First-principles data

Within r2SCAN+rVV10, a neutral vacancy on the selenium sublattice (VSe) in Ag2HgSnSeS3 in P1 (Se-rich limit) is found to have a ΔE_f of 1.27 eV.

A phosphorus interstitial (P_i) in A15 Nb3Si was studied in r2SCAN (remark: with the framework broken), where its P–host binding energy for a single guest atom equals -0.67 eV.